Calculated properties

- PbMgSe2 (space group R-3m, rhombohedral), at 1 GPa: optB88-vdW calculated E_g (direct) 1.152 eV
- Ti3W4 (space group Fmmm): r²SCAN+rVV10 (remark: doubtful: it includes the strain energy of another functional's geometry) heat of formation 0.0 eV/atom
- GaN: optB88-vdW bulk modulus 170 GPa [observed: bulk modulus 180 GPa]
- alpha-Sn (space group Fd-3m): DFT-PBE bulk modulus 35 GPa [observed: bulk modulus 42.6 GPa (α (diamond cubic))]
- In5P4As (space group R3m, rhombohedral): DFT-HSE06 calculated E_g (direct) 1.054 eV
- Mg2Zn3O5 (space group Imm2, orthorhombic): DFT-r2SCAN cell volume per atom 12 A^3/atom
- NbMoCN (space group C2, monoclinic): DFT-PBE electronic density of states near the Fermi level (within about 0.2 eV) 0.170 states/eV per atom
- GaLu3O6 (space group R3, rhombohedral): DFT (LDA) cell volume per atom 12 A^3/atom